With r2SCAN+rVV10, we obtain for NpTl2Cs3Br9 (space group P-3m1, no. 164) an energy offset ΔE to the next same-spin valence band of 0.28 eV.